{"compound": "BaMgAs", "space_group": "I4/mmm", "method": "PBEsol", "remark": "doubtful: it includes the strain energy of another functional's geometry", "formation energy [eV per atom]": -0.4}